| formula | system | theory | remark | stable charge across the gap of monolayer MoS2 [e] |
|---|---|---|---|---|
| O dangling bond (back-bonded to two Hf atoms) with added H near the amorphous HfO₂/monolayer MoS₂ interface | at a depth of 1.4 Å in amorphous HfO₂ from interface 2 | HISS | one site in one model; shallow levels aren't counted; a lower structure may be missing | 0.00 |